DFT results

Q: What does HSE06 on r2SCAN geometries give for an H atom (of a hydroxyl; nearest O at 1.002 and 1.64 Å; its O has Ga at 2.02 Å (which has 5 O), In at 2.18 Å (5 O)) at interstitial H (charge -1; as a hydroxyl; nearest metals Ga at 2.5 Å, In at 2.6 Å, In at 2.9 Å, Ga at 2.9 Å and In at 3.0 Å) in amorphous InGaZnO4 of low density (5.24 g/cm³) (remark: such values missed their lab check, which had only other elements; a learned potential made the glass; metals trap two of the electrons, and in HSE06 such forms are almost never as stable as charge +1; includes a lasting rearrangement of the glass)?
A: The quadrupole coupling C_Q of ²H is 0.190 MHz and the field-gradient asymmetry η is 0.06.